4H-SiC, substitutional Se on the C site, 4H structure, h site of the C sublattice, defect charge +2, 1 × 10^20 defects per cm³, scattering by free carriers omitted, mean over directions by r2SCAN + T-matrix and Boltzmann transport (remark: this method missed its lab check on dopants that give free carriers; the defect's scattering is probably a little low) => LTC at 300 K with the defect modelled solely by changes in interatomic force constants 314 W m⁻¹ K⁻¹